When Au2GeF8 in P-1, triclinic is calculated with r²SCAN+rVV10, the net magnetic moment is 0.0 μB/atom.
When In4Bi3As in P-43m is calculated with GGA-PBEsol, the net magnetic moment is 0.0 μB/atom.
We ran r²SCAN+rVV10 on La4SnTe3 in I4/mmm, tetragonal and found that its net magnetic moment is 0.0 μB/atom.
We ran r2SCAN meta-GGA on In2Se2S in P6_1, hexagonal and found that its net magnetic moment is 0.0 μB/atom.
We ran r2SCAN meta-GGA on Na3CuO2 in Ibam and found that its net magnetic moment is 0.0 μB/atom.
We ran r2SCAN meta-GGA on InCr3Re2Se8 in R-3m, rhombohedral and found that its net magnetic moment is 0.0 μB/atom.
When inverse perovskite Ba3GeO in Pnma, orthorhombic is calculated with r2SCAN meta-GGA, the net magnetic moment is 0.0 μB/atom.
When Mg2GeO4 in Pnma is calculated with r2SCAN meta-GGA, the net magnetic moment is 0.0 μB/atom.
We ran r²SCAN+rVV10 on La3In4Ge in I4/mcm, tetragonal and found that its net magnetic moment is 0.0 μB/atom.
We ran r2SCAN meta-GGA on Li2Y4InGe4 in C2/m, monoclinic and found that its net magnetic moment is 0.0 μB/atom.
When Ca3Mn2Si3O12 in I41/a is calculated with r²SCAN+U, the net magnetic moment is 0.0 μB/atom.
We ran r2SCAN meta-GGA on TlAc3O6 in Cmc21 and found that its net magnetic moment is 0.0 μB/atom.